First-principles data

Formula; Space group; Case; Theory; Electron affinity [eV]; experiment
Mg3Zn2O5; C2/m; (100) surface, 17.1 Å film; DFT (PBE); 3.64; -
BeCdHgSe3 (11-20); P3m1; 6.1 Å film; DFT (r2SCAN); 4.14; -
CuPt-ordered GaAlAs2; R3m; (11-20) surface, 6.0 Å film; PBE+D3(BJ); 4.93; -
MgGeN2 (11-20); P3m1; 9.6 Å film; DFT (LDA); 4.28; -
rutile HfO2; P42/mnm; (001) surface, 19.4 Å film; DFT (PBE); 2.03; HfO2 (phase not stated): electron affinity = 2.7 eV
InGaTe5; I-4; (100) surface, 11.9 Å film; DFT (LDA); 4.59; -
SnSSe (110); Imma; 10.6 Å film; DFT (LDA); 5.53; -
BN; P-6m2; 2D sheet, 5 layers; HSE06@PBE; 0.90; BN (cubic, F-43m): electron affinity = -0.3 eV
ordered In0.5Ga0.5Sb0.5As0.5 (11-20); R3m; 8.8 Å film; DFT (PBE); 4.00; -
GaAlO3; R3c; (11-20) surface, 9.9 Å film; HSE06@PBE; 4.63; -
Cd2SSe; P3m1; (11-20) surface, 8.6 Å film; PBE+D3(BJ); 4.27; -
H2P2ZrO6; -; 2D sheet; DFT (PBE); 2.26; -
In2NP (11-20); R3m; 3.8 Å film; DFT (PBEsol); 3.95; -
NaLaO2 (11-20); R-3m; 5.5 Å film; DFT (PBEsol); 1.53; -
InSc2N3 (11-20); P3m1; 5.2 Å film; DFT (PBE); 2.62; -
InGa2Sb2As (11-20); P3m1; 4.3 Å film; DFT (PBEsol); 3.82; -